Simulation summary

Within r2SCAN with spin-orbit coupling, Au3SnP7 (P21/m) is found to have an inversion energy by r2SCAN (negative if inverted) of 0.71 eV. In2SnTe (I-42d) was studied in r2SCAN with spin-orbit coupling, where its inversion energy by r2SCAN (negative if inverted) equals 0.14 eV.